γ-NaFeO2 | r2SCAN+U | ΔEf: -1.8 eV/atom; vs observed: Na2Fe2O4 (phase not stated): formation enthalpy -1330.5 kJ/mol (298 K)
In2GeTe4 (I-4) | r2SCAN+rVV10 | ΔEf: -0.2 eV/atom